First-principles data

At the r²SCAN level, KNaOsO4 (space group I-4) shows a quadrupole coupling size (Na) of 0.781 MHz, a highest NQR line (Na) of 0.390 MHz, a field gradient Vzz (O) of 8.35 ×10²¹ V/m², a field gradient's asymmetry (O) of 0.45, a quadrupole coupling size (O) of 5.17 MHz and a highest NQR line (O) of 1.50 MHz. According to r²SCAN, Ba3CaPdO6 (space group R-3c) has a quadrupole coupling size (Ca) of 5.75 MHz, a highest NQR line (Ca) of 1.23 MHz, a field gradient Vzz (O) of 12.3 ×10²¹ V/m², a field gradient's asymmetry (O) of 0.06, a quadrupole coupling size (O) of 7.64 MHz and a highest NQR line (O) of 2.29 MHz. At the r2SCAN+rVV10 level, SrGeSe2 (space group No. 31) shows a quadrupole coupling size (Ge) of 16.6 MHz and a highest NQR line (Ge) of 2.69 MHz. According to r²SCAN, Sr2ZnRhO6 (space group No. 87) has a quadrupole coupling size (Zn) of 4.08 MHz, a highest NQR line (Zn) of 1.22 MHz, a field gradient Vzz (Rh) of 1.49 ×10²¹ V/m² and a field gradient's asymmetry (Rh) of 0.00. At the r²SCAN level, SrMgCuZn2 (space group No. 44) shows a quadrupole coupling size (Mg) of 1.80 MHz, a highest NQR line (Mg) of 0.513 MHz, a field gradient Vzz (Cu) of 2.65 ×10²¹ V/m², a field gradient's asymmetry (Cu) of 0.59, a quadrupole coupling size (Cu) of 14.1 MHz and a highest NQR line (Cu) of 7.46 MHz. According to r²SCAN, MoNi2Pt2 (space group No. 12) has a quadrupole coupling size (Ni) of 9.37 MHz and a highest NQR line (Ni) of 4.95 MHz. At the r²SCAN level, CuAu6Zn2 (space group No. 12) shows a quadrupole coupling size (Zn) of 2.82 MHz and a highest NQR line (Zn) of 0.822 MHz. At the r²SCAN level, Ta3IrAl2C (space group No. 227) shows a quadrupole coupling size (Al) of 2.47 MHz, a highest NQR line (Al) of 0.740 MHz, a field gradient Vzz (C) of -0.37 ×10²¹ V/m² and a field gradient's asymmetry (C) of 0.00. According to r2SCAN+rVV10, KGeI2Cl (space group No. 11) has a quadrupole coupling size (Ge) of 34.0 MHz, a highest NQR line (Ge) of 5.67 MHz, a field gradient Vzz (I) of 30.7 ×10²¹ V/m², a field gradient's asymmetry (I) of 0.53, a quadrupole coupling size (I) of 510 MHz and a highest NQR line (I) of 146 MHz. According to r²SCAN, NbNiPd2 (space group No. 59) has a quadrupole coupling size (Ni) of 21.3 MHz, a highest NQR line (Ni) of 11.2 MHz, a field gradient Vzz (Pd) of -1.89 ×10²¹ V/m², a field gradient's asymmetry (Pd) of 0.52, a quadrupole coupling size (Pd) of 30.2 MHz and a highest NQR line (Pd) of 8.63 MHz. At the r²SCAN level, LaRu2SiC (space group No. 63) shows a quadrupole coupling size (Ru) of 80.1 MHz, a highest NQR line (Ru) of 22.9 MHz, a field gradient Vzz (Si) of 1.11 ×10²¹ V/m², a field gradient's asymmetry (Si) of 0.28, a field gradient Vzz (C) of -2.75 ×10²¹ V/m² and a field gradient's asymmetry (C) of 0.21. At the r²SCAN level, LaCuSnS3 (space group No. 62) shows a quadrupole coupling size (Cu) of 10.8 MHz, a highest NQR line (Cu) of 5.38 MHz, a field gradient Vzz (Sn) of -6.82 ×10²¹ V/m² and a field gradient's asymmetry (Sn) of 0.98. According to r²SCAN, RaCaGdBiO6 (space group No. 15) has a quadrupole coupling size (Bi) of 110 MHz and a highest NQR line (Bi) of 18.4 MHz. According to r²SCAN, VCoIr2 (space group No. 123) has a quadrupole coupling size (Co) of 32.4 MHz and a highest NQR line (Co) of 6.94 MHz. At the r2SCAN+rVV10 level, Na2Zn2(C2O4)3·2H2O (space group No. 14) shows a quadrupole coupling size (Zn) of 14.2 MHz and a highest NQR line (Zn) of 4.20 MHz. At the r2SCAN+U level, Sr2MnF6 (space group P42/mnm) shows a quadrupole coupling size (Mn) of 20.3 MHz and a highest NQR line (Mn) of 5.96 MHz. According to r2SCAN+U+rVV10, CuClF (space group Pmmn) has a quadrupole coupling size (Cl) of 28.0 MHz, a highest NQR line (Cl) of 14.2 MHz, a field gradient Vzz (F) of 4.09 ×10²¹ V/m² and a field gradient's asymmetry (F) of 0.43. At the r²SCAN level, TaRu2Pd (space group No. 123) shows a quadrupole coupling size (Ru) of 12.0 MHz, a highest NQR line (Ru) of 3.31 MHz, a field gradient Vzz (Pd) of -1.52 ×10²¹ V/m², a field gradient's asymmetry (Pd) of 0.00, a quadrupole coupling size (Pd) of 24.3 MHz and a highest NQR line (Pd) of 7.29 MHz. According to r2SCAN+rVV10, MoS2 (space group No. 187) has a quadrupole coupling size (S) of 9.52 MHz and a highest NQR line (S) of 4.76 MHz. At the r²SCAN level, Ti2Pt9Ga (space group No. 123) shows a quadrupole coupling size (Ga) of 2.86 MHz and a highest NQR line (Ga) of 1.43 MHz. According to r²SCAN, PdInSn (space group No. 69) has a quadrupole coupling size (In) of 107 MHz, a highest NQR line (In) of 17.6 MHz, a field gradient Vzz (Sn) of -10.2 ×10²¹ V/m² and a field gradient's asymmetry (Sn) of 0.61. According to r2SCAN+rVV10, Rb2K3InI6 (space group No. 12) has a quadrupole coupling size (In) of 7.08 MHz and a highest NQR line (In) of 1.13 MHz. According to r2SCAN+rVV10, GaTiSe3 (space group No. 11) has a quadrupole coupling size (Ti) of 9.36 MHz and a highest NQR line (Ti) of 1.83 MHz. At the r2SCAN+U+rVV10 level, Cu(NO3)2 (space group No. 2) shows a quadrupole coupling size (N) of 0.527 MHz and a highest NQR line (N) of 0.496 MHz. At the r²SCAN level, SrCaSi4 (space group No. 119) shows a quadrupole coupling size (Ca) of 0.465 MHz and a highest NQR line (Ca) of 0.100 MHz. According to r2SCAN+U, MgCoP4O12 (space group No. 15) has a quadrupole coupling size (Co) of 91.7 MHz and a highest NQR line (Co) of 18.1 MHz. At the r²SCAN level, Aurivillius-phase SrBi2Ta2O9 (space group No. 36) shows a quadrupole coupling size (Bi) of 489 MHz, a highest NQR line (Bi) of 80.2 MHz, a field gradient Vzz (Ta) of -9.95 ×10²¹ V/m², a field gradient's asymmetry (Ta) of 0.70, a quadrupole coupling size (Ta) of 763 MHz and a highest NQR line (Ta) of 155 MHz. At the r2SCAN+rVV10 level, Cs2SnI4Br2 (space group C2/m) shows a quadrupole coupling size (Br) of 273 MHz and a highest NQR line (Br) of 137 MHz. At the r²SCAN level, LaPdCuGe2 (space group No. 129) shows a quadrupole coupling size (Pd) of 34.0 MHz, a highest NQR line (Pd) of 10.2 MHz, a field gradient Vzz (Cu) of -1.34 ×10²¹ V/m², a field gradient's asymmetry (Cu) of 0.00, a quadrupole coupling size (Cu) of 7.11 MHz and a highest NQR line (Cu) of 3.55 MHz. According to r²SCAN, ZrTaN3 (space group No. 62) has a quadrupole coupling size (Ta) of 1669 MHz and a highest NQR line (Ta) of 326 MHz. At the r²SCAN level, Ti4AlGeC2 (space group No. 187) shows a quadrupole coupling size (Ge) of 105 MHz, a highest NQR line (Ge) of 17.4 MHz, a field gradient Vzz (C) of 0.22 ×10²¹ V/m² and a field gradient's asymmetry (C) of 0.00. At the r²SCAN level, HfTi2AlC (space group No. 123) shows a quadrupole coupling size (Ti) of 76.0 MHz, a highest NQR line (Ti) of 16.3 MHz, a field gradient Vzz (Al) of 0.68 ×10²¹ V/m², a field gradient's asymmetry (Al) of 0.00, a quadrupole coupling size (Al) of 2.42 MHz and a highest NQR line (Al) of 0.725 MHz.